Calculated properties

Crystal & Space group & Method & K$_0$ [GPa] \\
\hline
RbYHf2O6 & P21/m & r2SCAN+rVV10 & 182 \\
K2Sc6Te9 & P-62m & r2SCAN+rVV10 & 34 \\
Li$_2$C$_5$O$_5$·2H$_2$O & C2/c & r2SCAN+rVV10 & 32 \\
RbPtGa$_2$ & R-3m & r2SCAN+rVV10 & 26 \\
WPt$_2$ & P6$_3$/mmc & r²SCAN & 271 \\
SrIr$_2$B$_2$ & Fddd & r²SCAN & 178 \\
BaNi5Ga3 & P-6m2 & r²SCAN & 103 \\
Bi$_2$MgTe$_4$ & Fd-3m & r2SCAN+rVV10 & 42 \\
Zn$_2$Ni$_3$O$_8$ & R-3m & r2SCAN+U & 156 \\
K$_2$BaHgTe$_2$ & P-3m1 & r2SCAN+rVV10 & 22 \\
CsLi$_{11}$Nb$_{12}$O$_{24}$ & P-3 & r²SCAN & 122 \\
HfZrIr2Sb2 & P-4m2 & r²SCAN & 166 \\
NiGa$_2$ & Pmm2 & r²SCAN & 123 \\
YFe$_2$O$_5$ & Cmc2$_1$ & r2SCAN+U & 95 \\
HfGeSi & Cmcm & r²SCAN & 127 \\
Cu$_{13}$O$_7$ & C2/m & r2SCAN+U+rVV10 & 102 \\
CsLiMg$_3$(BF$_4$)$_8$ & P-1 & r²SCAN & 5 \\
ScCu$_4$P$_2$ & P4$_2$/mnm & LDA & 162 \\
Zr$_4$Be$_2$Ge$_6$TeS & P4mm & r²SCAN & 97 \\
TaCo$_3$ & P6$_3$/mmc & r²SCAN & 213 \\
YNiGe & Pnma & GGA-PBEsol & 117 \\
MgZr2N3 & Pnma & r²SCAN & 230 \\
Pb$_2$RuO$_6$ & P4$_2$/mnm & r²SCAN & 152 \\
Ba$_4$Nb$_9$HO$_{16}$ & P4/nmm & r²SCAN & 179 \\
FePt2Cd & I4/mmm & r²SCAN & 188 \\
MgInO$_2$ & R-3m & r2SCAN+U & 106 \\
TlAsTeO6 & P-31c & r²SCAN & 69 \\
TlCa$_2$W$_2$ReO$_{12}$ & C2/c & r²SCAN & 50 \\
Na4BeGaGe4O12(OH) & P1 & r²SCAN & 50 \\
Ni$_7$Si & Fm-3m & r²SCAN & 224 \\
LiMg2GaTe4 & I-42m & r2SCAN+rVV10 & 34 \\
MgHgZn$_2$Te$_4$ & I-4 & r2SCAN+rVV10 & 46 \\